Calculated properties

| crystal | symmetry | method | shear modulus [GPa] | Young's modulus E [GPa] |
|---|---|---|---|---|
| radium tin fluoride (RaSnF6) | F-43m | r2SCAN meta-GGA | 5 | 15 |